Computed values

Crystal & Space group & Case & Functional & Reaction energy for hydrolysis to NH$_{3}$ [eV per H₂O] \\
\hline
N3 Si1 Ti4 & P6$_{3}$/mmc, hexagonal & anion: N & r²SCAN & -1.24 \\
Al4 C1 N3 Ti8 & P$\bar{3}$m1, trigonal & anion: N & r²SCAN & -2.19 \\
Hf4 Mg1 N5 & I4/m, tetragonal & anion: N & r²SCAN & -1.79 \\